Simulation summary

PBEsol predicts that Mg2CdHgTe4 (I-4) (-1.5% biaxial strain in the (001) plane) has an average electron effective mass of 0.11 m₀.